## clean 2×1-reconstructed Si(001) surface, band of the bend of SiH bonded to two Cl and Ge (the higher in wavenumber of 2 such; one mode per cell) at the reacting site after the step SiH2Cl2(g) → SiHCl2* + H* (at neighbouring atoms of two dimers in one row (bare Ge and bare Ge)), simulation cell of 2.4 nm²
r2SCAN+rVV10 results
remark: not checked against measurements; this method's intensities are noisy on Si and Ge, and weak ones by twofold or more; the product may have lower forms
IR intensity per cell with the field normal to the surface: 11 km/mol